First-principles data

Cd2ZnSeSTe (space group C2) | B1WC (remark: doubtful: it includes the strain energy of another functional's geometry) | energy of mixing from Cd2ZnS2Te and Cd2ZnSe2Te in the Imm2 structure 0.134 meV/atom